| crystal | space group | system | method | remark | result |
|---|---|---|---|---|---|
| hexagonal La2O3 | P-3m1 | Hf on La's site next to a vacancy of La, charge 0, on the O site with 4 La at 2.37 to 2.45 Å, atom: O with 1 O at 1.49 Å, 1 Hf at 2.23 Å and 2 La at 2.50 to 2.58 Å, part of the defect | HSE06 ΔSCF on r2SCAN geometries | such values missed their lab check | O 1s binding energy minus its site-averaged value in the defect-free lattice 3.29 eV |
| α-cristobalite-type SiO₂(101) with a surface NH₂ concentration of 4.9 × 10¹⁸ m⁻² | - | O atom (in O2; bonded to O, and to Si of the surface) of reacted O3 (split into H2NO (with NH2 from the slab, with no bond to the surface) and O2 (on Si)), adsorbed at a surface density of 0.61 × 10¹⁴ per cm² | PBEsol ΔSCF on r2SCAN+rVV10 geometries | not checked against measurements; one of several forms of this termination; the surface is metastable, as it has a lower form; other products may be lower | O 1s core-level shift (CLS) from O bonded to O in the free O₃ molecule -4.55 eV |